Simulation summary

At the r2SCAN level, the point defect Bᵢ in cubic BN (charge -1, Cs but nearly C2v symmetry, atom: the defect's B, with 1 N and 2 B as neighbours) shows an on-site force constant (stiffest axis, with all other atoms held) of 70.8 eV/Å², an on-site force constant (middle axis, with all other atoms held) of 54.9 eV/Å² and an on-site force constant (softest axis, with all other atoms held) of 15.4 eV/Å².
At the r2SCAN level, Mn on Ga's site next to interstitial Be in wurtzite GaN (P63mc) (charge +2, Cs symmetry, atom: the defect's Be, with 3 N and 5 Ga as neighbours) shows an on-site force constant (stiffest axis, with all other atoms held) of 20.1 eV/Å², an on-site force constant (middle axis, with all other atoms held) of 17.1 eV/Å² and an on-site force constant (softest axis, with all other atoms held) of 8.43 eV/Å².
At the r2SCAN level, Mg on Hf's site next to N on O's site in HfZrO4 (Pc) (polar orthorhombic phase, Hf and Zr in alternate (001) planes, charge +2, at a 3-fold site of O, C1 symmetry, atom: the defect's N, with 2 O, 1 Mg and 1 Hf as neighbours) shows an on-site force constant (stiffest axis, with all other atoms held) of 43.7 eV/Å², an on-site force constant (middle axis, with all other atoms held) of 28.0 eV/Å² and an on-site force constant (softest axis, with all other atoms held) of 6.93 eV/Å².
At the r2SCAN level, the O(N)–Y(Al) pair in wurtzite AlN (charge -1, C1 but nearly Cs symmetry, atom: the defect's O, with 3 Al and 1 Y as neighbours) shows an on-site force constant (stiffest axis, with all other atoms held) of 33.3 eV/Å², an on-site force constant (middle axis, with all other atoms held) of 18.0 eV/Å² and an on-site force constant (softest axis, with all other atoms held) of 13.2 eV/Å².
At the r2SCAN level, the Al(Y)–N(O) pair in bixbyite Y₂O₃ (charge +4, C1 symmetry, atom: the defect's Al, with 3 O, 1 N and 1 Y as neighbours) shows an on-site force constant (stiffest axis, with all other atoms held) of 37.2 eV/Å², an on-site force constant (middle axis, with all other atoms held) of 25.8 eV/Å² and an on-site force constant (softest axis, with all other atoms held) of 22.6 eV/Å².
At the r2SCAN level, the C(O)–Si(Hf) pair in HfO₂ (Pca2₁, no. 29) (charge +1, at a 4-fold site of O, C1 symmetry, atom: the defect's Si, with 3 O and 1 C as neighbours) shows an on-site force constant (stiffest axis, with all other atoms held) of 40.9 eV/Å², an on-site force constant (middle axis, with all other atoms held) of 38.2 eV/Å² and an on-site force constant (softest axis, with all other atoms held) of 27.8 eV/Å².
According to r2SCAN, the B(Ge)–Oᵢ pair in Ge-I (at the measured lattice, charge -1, C1 but nearly Cs symmetry, atom: the defect's O, with 1 B and 1 Ge as neighbours) has an on-site force constant (stiffest axis, with all other atoms held) of 47.6 eV/Å², an on-site force constant (middle axis, with all other atoms held) of 5.16 eV/Å² and an on-site force constant (softest axis, with all other atoms held) of 1.20 eV/Å².
At the r2SCAN level, Sn on C's site next to interstitial C in C (Fd-3m) (charge -2, Cs symmetry, atom: the defect's C, with 3 C and 1 Sn as neighbours) (remark: the defect has a further local mode, which wasn't calculated) shows an on-site force constant (stiffest axis, with all other atoms held) of 103.7 eV/Å², an on-site force constant (middle axis, with all other atoms held) of 80.6 eV/Å² and an on-site force constant (softest axis, with all other atoms held) of 8.17 eV/Å².